H diffusion along the coincidence interface of Cu(111) with N-terminated wurtzite AlN(000-1), lattices matched 13:9 by surface cells, in-plane rotation 13.9°, AlN lattice strained to fit by -2.2% and -2.2% / RPBE (remark: the same calculation in r2SCAN missed its lab check; an idealized interface; some host atoms leave their sites in the lowest form; the cell's two interfaces act on each other across the thin layer) / Q = E_f + Em along [-101] (E_f = 0 if no defect must form): 1.18 eV / Q = E_f + Em along [1-21] (E_f = 0 if no defect must form): 1.18 eV / activation energy difference relative to bulk diffusion, along the easiest direction: 0.87 eV / segregation-corrected activation energy difference, Qgb + E_seg − Q_bulk (easiest direction): -0.35 eV
a-Ga-Zn-O (cation ratio Ga:Zn = 1:1), O atom (neighbours Ga at 1.81 Å (which has 4 O), Ga at 1.82 Å (4 O), Zn at 2.10 Å (4 O); 2.58 Å from the defect) at interstitial H (charge -1; as H on metal; nearest metals Zn at 1.7 Å, Zn at 1.7 Å, Ga at 3.1 Å, Ga at 3.2 Å and Ga at 3.4 Å) / HSE06 on r²SCAN geometries (remark: such values missed their lab check; a learned potential made the glass; usually not the lowest form at this charge) / nuclear quadrupole coupling constant C_Q of ¹⁷O: 5.84 MHz / electric field gradient asymmetry parameter: 0.20
MgO (magnesium monoxide), Sc_Mg, charge +1, atom: Mg with 6 O at 2.07 to 2.14 Å, 3.0 Å from the defect / r²SCAN ΔSCF (remark: such values missed their lab check, which had only other elements; the frozen core may make Mg's shifts 10 to 20% too large) / Mg 2p core-level shift (CLS) referenced to the ideal bulk crystal: 0.45 eV / Mg 2p BE shift due to initial-state effects, relative to the perfect lattice: 0.47 eV / final-state relaxation contribution to the Mg 2p BE shift from the perfect-lattice value: -0.02 eV
bare Ta(110) surface, Cl atom (bonded to 3 Ta of the surface; one of 2 alike) of reacted SiH2Cl2 (split into SiH (on Ta), H (on Ta) and 2 × Cl (on Ta)), surface coverage 0.81 nm⁻² / r²SCAN on r²SCAN+rVV10 geometries (remark: other products may be lower) / ground-state QTAIM charge of Cl: -0.72 e / Bader charge on core-ionised Cl, counting the hole's positive charge: -0.16 e / number of electrons gained by the adsorbate on core-hole formation from Bader analysis, which overestimates the charge transfer: 0.51 / spread of the Cl 2p3/2 initial-state shifts across like atoms (highest minus lowest): 0.26 eV
HfZrO4 (Pc), W on Hf's site next to interstitial H, net spin 1 μB at charge -2 and 0 μB at charge -3, in a metastable form at charge -2 / r²SCAN (remark: such values missed their lab check) / E(q = -2, Req of q = -3) − E(q = -2, Req of q = -2): 0.86 eV / mean number of phonons emitted (Huang–Rhys factor) on relaxing in charge state -2 from the charge -3 geometry: 26 / effective phonon frequency ħΩ for charge state -2 in the -2/-3 configuration coordinate diagram: 26 meV / E(q = -3, Req of q = -2) − E(q = -3, Req of q = -3): 0.82 eV / mean number of phonons emitted (Huang–Rhys factor) on relaxing in charge state -3 from the charge -2 geometry: 24 / effective phonon frequency ħΩ for charge state -3 in the -2/-3 configuration coordinate diagram: 27 meV
a-In-Ga-O (cation ratio In:Ga = 1:2), O atom (bonded to 1 In and 2 Ga; 2.72 Å from the defect) at interstitial H (charge -1; as H on metal; nearest metals Ga at 1.6 Å, Ga at 2.2 Å, Ga at 2.6 Å, In at 2.8 Å and Ga at 3.1 Å) / LAK on r²SCAN geometries (remark: such values missed their lab check; a learned potential made the glass; usually not the lowest form at this charge) / nuclear quadrupole coupling constant C_Q of ¹⁷O: -4.47 MHz
free-standing 2H-WS2 ML with Ni at one W site and an H atom adsorbed beside it / rev-vdW-DF2 (remark: such values missed their lab check) / (2-/-) charge transition level above the VBM: 2.49 eV / (2-/-) charge transition level below the CBM: -0.62 eV / position of the -1/-2 defect transition level relative to E_vac: -3.44 eV
substrate-free HfO2 film with a thickness of 8 cation layers, cut parallel to the (110) plane of the polar Pca21 crystal, polar axis: c, adsorbate: O as peroxide, atoms added per face per cell: 1, cell area: 36 Å² / HSE06 on r²SCAN+rVV10 geometries (remark: not checked against measurements; the k-mesh can miss a band edge) / χ (bulk CBM, two-surface average): 2.00 eV
aqueous conversion of [Pb(C6H4O7)(H2O)]²⁻ (distorted seesaw, singlet, ligand bound by 1 alcohol O and 2 carboxyl O) to [Pb(C6H5O7)(OH)(H2O)]²⁻ (square pyramidal, singlet, ligand bound by 1 alcohol OH and 2 carboxyl O, protonated at coordinated alcohol O), balanced by liquid water; ligand, in any protonation state: citrate / ωB97M-V/SMD//B3LYP-D4 with no outer waters (remark: not checked against measurements) / standard Gibbs energy difference (products − reactants) at 25 °C: 22.4 kJ/mol
gaseous YCp2(SH), name: bis(cyclopentadienyl)(sulfanyl)yttrium / binary-encounter-Bethe (BEB) theory on G0W0 levels//ωB97X-D3(BJ) (remark: not checked against measurements) / maximum of the total ionization cross section σ_ion(E) for electron collisions: 33.3 Å² / electron energy at the ionization cross section maximum: 68 eV
(111) face of β-PbF2, reaction Pb* + pyridine(g) → Pb(py)* (py = pyridine) at a top Pb atom (originally bonded to 7 F), 1.35 nm² surface cell / RPBE//r²SCAN+rVV10 (remark: not checked against measurements) / energy of reaction for ligand uptake: 0.12 eV
a Si vacancy with added 4 H near the interface of SiO2 on Si0.75Ge0.25(001) strained to Si, 3.5 Å into the Si0.75Ge0.25 from interface 1 / HSE (remark: one site in one model; a nearby site is lower; a lower state of another sort isn't counted; includes a wider rearrangement of the stack; not checked against measurements) / binding energy (positive if bound) relative to 4 separate atoms of interstitial H 8.3 Å into the Si0.75Ge0.25 (Fermi level at the VBM of Si0.75Ge0.25): 7.29 eV / binding energy (positive if bound) relative to 4 separate atoms of interstitial H 8.3 Å into the Si0.75Ge0.25 (Fermi level at mid-gap of Si0.75Ge0.25): 9.08 eV